The neutral point defect V_Ge (site 3 of 3) in ordered Sn0.25Ge0.75Te (Pm, #6) (32-atom cell) was studied in r²SCAN+rVV10, where its mean outward shift of the defect site's first shell of neighbours equals 0.009 Å and its largest shift of a host atom equals 0.136 Å.

Within DFT (r2SCAN), a neutral Mo-on-W antisite (site 2 of 2) in TiW2MoAl12 (Pmm2) (32-atom cell) is found to have a mean outward shift of the defect site's first shell of neighbours of 0.014 Å and a largest shift of a host atom of 0.090 Å.

Within DFT (r2SCAN), the neutral point defect V_Mg in In5NiMg (P4/mmm, #123) (28-atom cell) is found to have a mean outward shift of the defect site's first shell of neighbours of -0.046 Å and a largest shift of a host atom of 0.068 Å.

Within DFT (r2SCAN), the neutral point defect V_Mg (site 1 of 3) in ZnMg6CaO8 (P4/mmm, #123) (32-atom cell) is found to have a mean outward shift of the defect site's first shell of neighbours of 0.097 Å and a largest shift of a host atom of 0.105 Å.

The neutral point defect V_Mo in Mo2WTa (P4/mmm, #123) (32-atom cell) was studied in DFT (r2SCAN), where its mean outward shift of the defect site's first shell of neighbours equals -0.026 Å and its largest shift of a host atom equals 0.057 Å.

Within DFT (r2SCAN), a neutral O vacancy (site 1 of 8) in CdZn7O8 (P3m1) (48-atom cell) is found to have a mean outward shift of the defect site's first shell of neighbours of -0.203 Å and a largest shift of a host atom of 0.322 Å.

Within DFT (r2SCAN), the neutral point defect Al_In (site 1 of 3) in ordered Sc0.5In0.375Al0.125N (Pm, #6) (32-atom cell) is found to have a mean outward shift of the defect site's first shell of neighbours of -0.124 Å and a largest shift of a host atom of 0.172 Å.

The neutral point defect V_Zn in ordered Mg0.5Zn0.5La2 (P4/mmm, #123) (24-atom cell) was studied in DFT (r2SCAN), where its mean outward shift of the defect site's first shell of neighbours equals -0.033 Å and its largest shift of a host atom equals 0.102 Å.

The neutral point defect V_Pd (next to 1 In, 7 Pd and 3 Sn) in Sn2InPd8 (Immm, #71) (33-atom cell) was studied in DFT (r2SCAN), where its mean outward shift of the defect site's first shell of neighbours equals -0.046 Å and its largest shift of a host atom equals 0.107 Å.

Within DFT (r2SCAN), the neutral point defect Mg_Sr (next to 12 Ag, 3 Mg and 1 Sr) in Ag8MgSr3 (Cm, #8) (36-atom cell) is found to have a mean outward shift of the defect site's first shell of neighbours of -0.111 Å and a largest shift of a host atom of 0.331 Å.

Within HSE06+D3, the neutral point defect V_S (site 4 of 4) in ordered SnS0.8Se1.2 (P3m1, #156) (45-atom cell) is found to have a mean outward shift of the defect site's first shell of neighbours of 0.093 Å and a largest shift of a host atom of 0.610 Å.

The neutral point defect Rh_Cd in spinel Rh2CdO4 (28-atom cell) was studied in DFT (r2SCAN), where its mean outward shift of the defect site's first shell of neighbours equals -0.037 Å and its largest shift of a host atom equals 0.038 Å.

Within DFT (r2SCAN), the neutral point defect Ga_Sb (site 1 of 2) in Ga8N3P3Sb2 (Pm, #6) (32-atom cell) is found to have a mean outward shift of the defect site's first shell of neighbours of -0.126 Å and a largest shift of a host atom of 0.192 Å.

The neutral point defect V_Al (next to 1 As and 3 P) in ordered Ga0.25Al0.75P0.75As0.25 (Cm, #8) (32-atom cell) was studied in DFT (r2SCAN), where its mean outward shift of the defect site's first shell of neighbours equals -0.093 Å and its largest shift of a host atom equals 0.220 Å.

Within DFT (r2SCAN), a neutral Mg vacancy (site 2 of 2) in Mg3Ga2Si3N8 (P-4) (32-atom cell) is found to have a mean outward shift of the defect site's first shell of neighbours of 0.218 Å and a largest shift of a host atom of 0.221 Å.

A neutral Co-on-Pd antisite in Ti4Co3Pd (R-3m) (32-atom cell) was studied in DFT (r2SCAN), where its mean outward shift of the defect site's first shell of neighbours equals -0.039 Å and its largest shift of a host atom equals 0.074 Å.

Within DFT (r2SCAN), the neutral point defect V_Hf in Ta3HfSi2 (Fmm2, #42) (36-atom cell) is found to have a mean outward shift of the defect site's first shell of neighbours of -0.030 Å and a largest shift of a host atom of 0.202 Å.

Within DFT (r2SCAN), the neutral point defect V_Au (site 4 of 4) in Sn5Cu2AgAu4 (P3m1, #156) (36-atom cell) is found to have a mean outward shift of the defect site's first shell of neighbours of -0.102 Å and a largest shift of a host atom of 0.111 Å.

Within DFT (r2SCAN), a neutral Ir-on-Mo antisite in MoIrCo2 (P4/mmm) (32-atom cell) is found to have a mean outward shift of the defect site's first shell of neighbours of 0.002 Å and a largest shift of a host atom of 0.011 Å.

A neutral W-on-Ta antisite (next to 8 Ta) in Ta7W5 (Cmmm) (24-atom cell) was studied in DFT (r2SCAN), where its mean outward shift of the defect site's first shell of neighbours equals -0.027 Å and its largest shift of a host atom equals 0.027 Å.

Within DFT (r2SCAN), the neutral point defect V_C in Sc6Mg2CO (Fm-3m, #225) (40-atom cell) is found to have a mean outward shift of the defect site's first shell of neighbours of 0.067 Å and a largest shift of a host atom of 0.067 Å.

The neutral point defect Sc_V in ordered ScVGe0.5Si0.5 (P4mm, #99) (24-atom cell) was studied in DFT (r2SCAN) (remark: doubtful), where its mean outward shift of the defect site's first shell of neighbours equals 0.110 Å and its largest shift of a host atom equals 0.138 Å.

Within r²SCAN+D3(BJ), the neutral point defect V_S (site 3 of 4) in SnTiS2Se2 (P3m1, #156) (48-atom cell) is found to have a mean outward shift of the defect site's first shell of neighbours of -0.004 Å and a largest shift of a host atom of 0.068 Å.

Within DFT (r2SCAN), a neutral Sc vacancy (site 1 of 2) in Sc4GaC2Bi (P-6m2) (32-atom cell) is found to have a mean outward shift of the defect site's first shell of neighbours of 0.217 Å and a largest shift of a host atom of 0.371 Å.